Computed values

According to r2SCAN, the iron cobalt silicide Fe6CoSi in R-3m, rhombohedral has a largest atomic moment of 2.84 μB, a magnetisation of 2.16 T, a size of the spin polarisation at Fermi level of 20 % and a lead of parallel spins over the best other order of 157 meV per magnetic atom.
According to r2SCAN, intermetallic MnNi6Zn in P4/mmm, tetragonal has a largest atomic moment of 3.48 μB, a magnetisation of 0.88 T, a size of the spin polarisation at Fermi level of 40 % and a lead of parallel spins over the best other order of 39 meV per magnetic atom.
According to r2SCAN, Cr3SiB4 in Pmmm, orthorhombic has a largest atomic moment of 1.62 μB, a magnetisation of 0.00 T, a size of the spin polarisation at Fermi level of 0.00 % and a lead of parallel spins over the best other order of -45 meV per magnetic atom.
According to r2SCAN, Fe3Pt4Cu in P4/mmm has a largest atomic moment of 3.31 μB, a magnetisation of 1.15 T, a size of the spin polarisation at Fermi level of 50 % and a lead of parallel spins over the best other order of 6 meV per magnetic atom.
According to r²SCAN+U, SrCo2As2O8 in P-3, trigonal has a largest atomic moment of 2.49 μB, a magnetisation of 0.00 T and a lead of parallel spins over the best other order of -1 meV per magnetic atom.
At the HSE06 level, the aluminum tantalum oxide AlTa2O6 in P4_2/mnm, tetragonal shows a largest atomic moment of 0.19 μB, a magnetisation of 0.00 T and a lead of parallel spins over the best other order of -8 meV per magnetic atom.
At the r²SCAN+D4 level, Y2C electride in R-3m, rhombohedral shows a largest atomic moment of 0.02 μB, a magnetisation of 0.05 T and a size of the spin polarisation at Fermi level of 5 %.
At the r²SCAN+U level, the barium thulium nickel oxide BaTm2NiO5 in Immm, orthorhombic (remark: 4f moments left out) shows a largest atomic moment of 1.60 μB, a magnetisation of 0.00 T and a lead of parallel spins over the best other order of -61 meV per magnetic atom.
At the r²SCAN+rVV10 level, the lithium iron phosphide LiFeP in P4/nmm, tetragonal shows a largest atomic moment of 2.32 μB, a magnetisation of 0.00 T, a size of the spin polarisation at Fermi level of 0.00 % and a lead of parallel spins over the best other order of -151 meV per magnetic atom.
According to r²SCAN+rVV10, the manganese titanium sulfide MnTi2S6 in P-3m1, trigonal (remark: the magnetic order is undecided) has a largest atomic moment of 3.04 μB, a magnetisation of 0.21 T and a lead of parallel spins over the best other order of 0.0 meV per magnetic atom.
At the r2SCAN level, the barium indium nitride Ba3InN in P4/mbm, tetragonal shows a largest atomic moment of 0.62 μB, a magnetisation of 0.00 T, a size of the spin polarisation at Fermi level of 0.00 % and a lead of parallel spins over the best other order of -26 meV per magnetic atom.
At the r2SCAN level, the chromium titanium nitride CrTi4N5 in I4/m, tetragonal shows a largest atomic moment of 2.24 μB, a magnetisation of 0.00 T, a size of the spin polarisation at Fermi level of 0.00 % and a lead of parallel spins over the best other order of -20 meV per magnetic atom.
According to r2SCAN, intermetallic HfRhPd4 in Cmmm, orthorhombic (remark: the magnetic order is undecided) has a largest atomic moment of 0.30 μB, a magnetisation of 0.00 T, a size of the spin polarisation at Fermi level of 0.00 % and a lead of parallel spins over the best other order of -2 meV per magnetic atom.
At the r2SCAN level, intermetallic Ti2NbPd in Fm-3m, cubic (remark: the magnetic order is undecided) shows a largest atomic moment of 0.11 μB, a magnetisation of 0.03 T, a size of the spin polarisation at Fermi level of 15 % and a lead of parallel spins over the best other order of 1 meV per magnetic atom.
According to PBEsol, Sc4O in Cmce (remark: the magnetic order is undecided) has a largest atomic moment of 0.13 μB, a magnetisation of 0.18 T, a size of the spin polarisation at Fermi level of 23 % and a lead of parallel spins over the best other order of 2 meV per magnetic atom.
At the r2SCAN level, Fe5Al4Si in P4/mmm shows a largest atomic moment of 2.56 μB, a magnetisation of 0.26 T, a size of the spin polarisation at Fermi level of 22 % and a lead of parallel spins over the best other order of -43 meV per magnetic atom.
At the r²SCAN+rVV10 level, the calcium manganese arsenide Ca2MnAs2 in Ibam, orthorhombic shows a largest atomic moment of 3.85 μB, a magnetisation of 0.00 T and a lead of parallel spins over the best other order of -290 meV per magnetic atom.
At the r2SCAN level, intermetallic Tb4FeGa12 in Im-3m, cubic (remark: 4f moments left out) shows a largest atomic moment of 2.36 μB, a magnetisation of 0.07 T, a size of the spin polarisation at Fermi level of 36 % and a lead of parallel spins over the best other order of 39 meV per magnetic atom.
According to r²SCAN+U, CuAg2GeO4 in C2/m, monoclinic (remark: the magnetic order is undecided) has a largest atomic moment of 0.70 μB, a magnetisation of 0.12 T and a lead of parallel spins over the best other order of 0.0 meV per magnetic atom.
According to r2SCAN, intermetallic La5CoIn2 in Pbam, orthorhombic has a largest atomic moment of 0.44 μB, a magnetisation of 0.00 T, a size of the spin polarisation at Fermi level of 0.00 % and a lead of parallel spins over the best other order of -5 meV per magnetic atom.
According to r²SCAN+U, o-MnDyO3 (remark: 4f moments left out) has a largest atomic moment of 3.34 μB, a magnetisation of 0.82 T and a lead of parallel spins over the best other order of 4 meV per magnetic atom.
At the r2SCAN level, the sodium strontium ruthenium oxide NaSr7Ru2O12 in R32, rhombohedral shows a largest atomic moment of 1.34 μB, a magnetisation of 0.00 T, a size of the spin polarisation at Fermi level of 0.00 % and a lead of parallel spins over the best other order of -7 meV per magnetic atom.
At the r2SCAN level, intermetallic Sc2TaCo3 in Cmmm, orthorhombic shows a largest atomic moment of 1.35 μB, a magnetisation of 0.28 T, a size of the spin polarisation at Fermi level of 60 % and a lead of parallel spins over the best other order of 69 meV per magnetic atom.
At the r2SCAN level, Gd2O2Te in I4/mmm, tetragonal shows a largest atomic moment of 6.85 μB, a magnetisation of 0.00 T and a lead of parallel spins over the best other order of -6 meV per magnetic atom.